- B2H2F8 in C2/m, monoclinic: r²SCAN+rVV10 calculated band gap 8.9 eV
- LiMnOs3 in C2/m: r2SCAN formation energy 0.0 eV per atom